DFT results

AgC₂N₃ (Pnma, #62), Mo_{Ag} defect, on 1 of 8 sublattice sites by r²SCAN -> calculated widest gap near the Fermi level 1.216 eV, calculated gap between filled and empty levels 1.216 eV